SCAN0 predicts that CaSnS2 (P4/mmm) (remark: doubtful) has a total energy with respect to the P21/m structure of -16.30 meV per atom.
DFT-HSE06 gives CaAs2 (C2/m) (remark: doubtful: it includes the strain energy of another functional's geometry) a total energy with respect to the P21/m structure of 110.0 meV per atom.